{"compound": "tetragonal O4TaV", "space_group": "I4_1md", "system": "neutral v_Ta center, periodic cell with 36 atoms", "method": "r²SCAN+D3(BJ)-ATM", "total spin magnetic moment of the cell [μ_B]": 7, "maximum local spin moment [μ_B]": 1.595}
{"compound": "RhSbSe4", "space_group": "C2/m", "system": "sheet, 1 layer", "method": "HSE06+D3", "electron affinity [eV]": 4.82}
{"compound": "CdSn4Se5", "system": "(001) film, about 15 Å thick ({100} on the underlying cubic axes), with S for the outermost Se", "method": "DFT-PBEsol", "computed band gap E_g [eV]": 0.00}
{"compound": "tetragonal MnO6Sr2Te(100)", "space_group": "I4/m", "system": "film thickness 5.6 Å", "method": "r²SCAN+rVV10", "remark": "not the ground state", "ionization potential (IP) [eV]": 5.36}
{"compound": "orthorhombic Sb2Sr2Zn", "space_group": "Ibam", "system": "Sn_Sb center, 1 of 12 replaced", "method": "DFT (r2SCAN)", "substitution energy E_sub [eV]": 1.51}
{"compound": "Rh2In2Sn", "space_group": "P4/mbm", "method": "DFT (r2SCAN)", "V/N [Å³ per atom]": 18.7}
{"compound": "monoclinic ordered Hf0.5Zr0.5SSe", "space_group": "P2_1/m", "system": "nanosheet, 4 monolayers", "method": "MS1", "remark": "doubtful: the k-points may have missed a band edge, or a crossing of bands", "electron affinity [eV]": 5.12}
{"compound": "tetragonal La2Sb2Y", "space_group": "P4/mbm", "system": "neutral V_La center, 30-atom simulation cell, with respect to the elemental phases", "method": "DFT (r2SCAN)", "E_f [eV]": 2.13}